33R-carborundum (R3m), n-type carriers
functional: HSE06+SOC
600 K Seebeck coefficient when doped to 1e+18 carriers per cubic centimeter: -602 μV/K
600 K Seebeck coefficient when doped to 1e+19 carriers per cubic centimeter: -404 μV/K
600 K Seebeck coefficient when doped to 1e+20 carriers per cubic centimeter: -214 μV/K
600 K Seebeck coefficient when doped to 1e+21 carriers per cubic centimeter: -67 μV/K

orthorhombic Na$_{2}$CuP (Cmcm), holes
functional: HSE06+SOC
600 K Seebeck coefficient when doped to 1e+18 carriers per cubic centimeter: 579 μV/K
600 K Seebeck coefficient when doped to 1e+19 carriers per cubic centimeter: 384 μV/K
600 K Seebeck coefficient when doped to 1e+20 carriers per cubic centimeter: 211 μV/K
600 K Seebeck coefficient when doped to 1e+21 carriers per cubic centimeter: 112 μV/K

rhombohedral KH$_{3}$F$_{4}$ (R$\bar{3}$c), holes
functional: HSE06+SOC
remark: The holes are so heavy that they may hop rather than move in bands, which the calculation assumes
600 K Seebeck coefficient when doped to 1e+18 carriers per cubic centimeter: 946 μV/K
600 K Seebeck coefficient when doped to 1e+19 carriers per cubic centimeter: 747 μV/K
600 K Seebeck coefficient when doped to 1e+20 carriers per cubic centimeter: 549 μV/K
600 K Seebeck coefficient when doped to 1e+21 carriers per cubic centimeter: 351 μV/K

tetragonal Mg$_{2}$Ir$_{5}$SiB$_{2}$ (P4/mbm), n-type carriers
functional: HSE06+SOC
600 K Seebeck coefficient when doped to 1e+20 carriers per cubic centimeter: 8 μV/K

orthorhombic ZrSe$_{5}$ (Cmcm), n-type carriers
functional: r²SCAN+SOC
remark: The undoped crystal's own electrons and holes change the coefficient by 10 μV/K or more up to 10¹⁸ per cm³ at 300 K, up to 10¹⁹ at 600 K and up to 10²⁰ at 900 K, and the second set's often at heavier doping and lower temperature too. Those values hang on the gap, and on giving electrons and holes the same relaxation time. r2SCAN usually makes a gap too narrow. HSE06 gives these bands a gap of 0.19 eV
600 K Seebeck coefficient when doped to 1e+21 carriers per cubic centimeter: -41 μV/K

rhombohedral Bi$_{3}$InTe$_{6}$ (R3m), holes
functional: r²SCAN+SOC
remark: The undoped crystal's own electrons and holes change the coefficient by 10 μV/K or more up to 10¹⁹ per cm³ at 300 K, up to 10²⁰ at 600 K and up to 10²⁰ at 900 K, and the second set's often at heavier doping and lower temperature too. Those values, of which some even have their sign reversed, hang on the gap, and on giving electrons and holes the same relaxation time. r2SCAN usually makes a gap too narrow. HSE06 gives these bands a gap of 0.03 eV
600 K Seebeck coefficient when doped to 1e+19 carriers per cubic centimeter: -11 μV/K
600 K Seebeck coefficient when doped to 1e+21 carriers per cubic centimeter: 88 μV/K

tetragonal selenious anhydride (P4$_{2}$/mbc), n-type carriers
functional: HSE06+SOC
600 K Seebeck coefficient when doped to 1e+18 carriers per cubic centimeter: -657 μV/K
600 K Seebeck coefficient when doped to 1e+19 carriers per cubic centimeter: -460 μV/K
600 K Seebeck coefficient when doped to 1e+20 carriers per cubic centimeter: -268 μV/K
600 K Seebeck coefficient when doped to 1e+21 carriers per cubic centimeter: -110 μV/K

Zn2Al2S5 (P21), electrons
functional: r²SCAN+SOC
600 K Seebeck coefficient when doped to 1e+21 carriers per cubic centimeter: -101 μV/K

Sr2SnS3F2 (Pnma), holes
functional: HSE06+SOC
600 K Seebeck coefficient when doped to 1e+18 carriers per cubic centimeter: 718 μV/K
600 K Seebeck coefficient when doped to 1e+19 carriers per cubic centimeter: 520 μV/K
600 K Seebeck coefficient when doped to 1e+20 carriers per cubic centimeter: 325 μV/K
600 K Seebeck coefficient when doped to 1e+21 carriers per cubic centimeter: 154 μV/K

rhombohedral ordered Bi$_{2}$Te$_{1.5}$Se$_{1.5}$ (R3m), n-type carriers
functional: r²SCAN+SOC
remark: The undoped crystal's own electrons and holes change the coefficient by 10 μV/K or more up to 10¹⁹ per cm³ at 300 K, up to 10¹⁹ at 600 K and up to 10²⁰ at 900 K, and the second set's often at heavier doping and lower temperature too. Those values, of which some even have their sign reversed, hang on the gap, and on giving electrons and holes the same relaxation time. r2SCAN usually makes a gap too narrow. HSE06 gives these bands a gap of 0.17 eV
600 K Seebeck coefficient when doped to 1e+18 carriers per cubic centimeter: 21 μV/K
600 K Seebeck coefficient when doped to 1e+19 carriers per cubic centimeter: -49 μV/K

vacancy-ordered double perovskite cesium hexabromoplatinate(IV) (Fm$\bar{3}$m), holes
functional: HSE06+SOC
600 K Seebeck coefficient when doped to 1e+18 carriers per cubic centimeter: 766 μV/K
600 K Seebeck coefficient when doped to 1e+19 carriers per cubic centimeter: 568 μV/K
600 K Seebeck coefficient when doped to 1e+20 carriers per cubic centimeter: 372 μV/K
600 K Seebeck coefficient when doped to 1e+21 carriers per cubic centimeter: 191 μV/K

CaSnS2F (P4/nmm), electrons
functional: r²SCAN+SOC
remark: The undoped crystal's own electrons and holes change the coefficient by 10 μV/K or more up to 10²¹ per cm³ at 300 K, up to 10²¹ at 600 K and up to 10²¹ at 900 K, and the second set's often at heavier doping and lower temperature too. Those values hang on the overlap, and on giving electrons and holes the same relaxation time. r2SCAN can close a real gap
600 K Seebeck coefficient when doped to 1e+20 carriers per cubic centimeter: -5 μV/K

tetragonal HfGeTe (P4/nmm), holes
functional: HSE06+SOC
600 K Seebeck coefficient when doped to 1e+18 carriers per cubic centimeter: 2 μV/K
600 K Seebeck coefficient when doped to 1e+19 carriers per cubic centimeter: 2 μV/K
600 K Seebeck coefficient when doped to 1e+20 carriers per cubic centimeter: 2 μV/K
600 K Seebeck coefficient when doped to 1e+21 carriers per cubic centimeter: 0 μV/K

trigonal SbTe (P$\bar{3}$m1), holes
functional: r²SCAN+SOC
remark: The undoped crystal's own electrons and holes change the coefficient by 10 μV/K or more up to 10¹⁹ per cm³ at 300 K, up to 10²⁰ at 600 K and up to 10²⁰ at 900 K, and the second set's often at heavier doping and lower temperature too. Those values hang on the overlap, and on giving electrons and holes the same relaxation time. r2SCAN can close a real gap. HSE06 gives these bands no gap
600 K Seebeck coefficient when doped to 1e+21 carriers per cubic centimeter: 31 μV/K

6H-cadmium diiodide (P3m1), holes
functional: HSE06+SOC
600 K Seebeck coefficient when doped to 1e+18 carriers per cubic centimeter: 688 μV/K
600 K Seebeck coefficient when doped to 1e+19 carriers per cubic centimeter: 490 μV/K
600 K Seebeck coefficient when doped to 1e+20 carriers per cubic centimeter: 302 μV/K
600 K Seebeck coefficient when doped to 1e+21 carriers per cubic centimeter: 141 μV/K

Sb3SeS3 (P-1), holes
functional: r²SCAN+SOC
remark: The undoped crystal's own electrons and holes change the coefficient by 10 μV/K or more up to 10²¹ per cm³ at 300 K, up to 10²¹ at 600 K and up to 10²¹ at 900 K, and the second set's often at heavier doping and lower temperature too. Those values, of which some even have their sign reversed, hang on the overlap, and on giving electrons and holes the same relaxation time. r2SCAN can close a real gap. HSE06 gives these bands no gap
600 K Seebeck coefficient when doped to 1e+21 carriers per cubic centimeter: -9 μV/K

ZnTe (P6422), holes
functional: r²SCAN+SOC
remark: The undoped crystal's own electrons and holes change the coefficient by 10 μV/K or more up to 10¹⁸ per cm³ at 900 K, and the second set's often at heavier doping and lower temperature too. Those values hang on the gap, and on giving electrons and holes the same relaxation time. r2SCAN usually makes a gap too narrow. HSE06 gives these bands a gap of 1.28 eV
600 K Seebeck coefficient when doped to 1e+21 carriers per cubic centimeter: 40 μV/K

KZn2(BO3)Br2 (R32), holes
functional: HSE06+SOC
600 K Seebeck coefficient when doped to 1e+18 carriers per cubic centimeter: 725 μV/K
600 K Seebeck coefficient when doped to 1e+19 carriers per cubic centimeter: 527 μV/K
600 K Seebeck coefficient when doped to 1e+20 carriers per cubic centimeter: 332 μV/K
600 K Seebeck coefficient when doped to 1e+21 carriers per cubic centimeter: 161 μV/K

rhombohedral Ag$_{3}$VSe$_{3}$S (R3m), n-type carriers
functional: HSE06+SOC
remark: The electrons are so heavy that they may hop rather than move in bands, which the calculation assumes
600 K Seebeck coefficient when doped to 1e+18 carriers per cubic centimeter: -846 μV/K
600 K Seebeck coefficient when doped to 1e+19 carriers per cubic centimeter: -648 μV/K
600 K Seebeck coefficient when doped to 1e+20 carriers per cubic centimeter: -449 μV/K
600 K Seebeck coefficient when doped to 1e+21 carriers per cubic centimeter: -252 μV/K

orthorhombic Ba$_{2}$CaPd$_{3}$O$_{6}$ (Fmmm), n-type carriers
functional: HSE06+SOC
600 K Seebeck coefficient when doped to 1e+18 carriers per cubic centimeter: -786 μV/K
600 K Seebeck coefficient when doped to 1e+19 carriers per cubic centimeter: -588 μV/K
600 K Seebeck coefficient when doped to 1e+20 carriers per cubic centimeter: -389 μV/K
600 K Seebeck coefficient when doped to 1e+21 carriers per cubic centimeter: -189 μV/K